* Sr2ZnIn3 (space group Cm): OFR2 (remark: doubtful: it includes the strain energy of another functional's geometry) enthalpy of formation -0.49 eV atom⁻¹
* α-GeTe (space group R3m): rVV10 enthalpy of formation -0.13 eV atom⁻¹; vs experiment: formation enthalpy = -7.8 kcal/mol (298 K)
* Ca3NBi (space group P6_3/mmc): OFR2 enthalpy of formation -1.10 eV atom⁻¹
* Sn3Pb3C4Ge2 (space group Cm): rev-vdW-DF2 (remark: doubtful: it includes the strain energy of another functional's geometry) enthalpy of formation 0.91 eV atom⁻¹